First-principles data

Q: What does HSE06 on r²SCAN geometries give for an O atom (bonded to 1 In and 2 Zn at 1.87 to 2.00 Å) in amorphous InGaZnO4 of low density (5.24 g/cm³) (defect-free, quenched sample 3) (remark: such values missed their lab check; a learned potential made the glass)?
A: The C_Q(¹⁷O) is 5.38 MHz.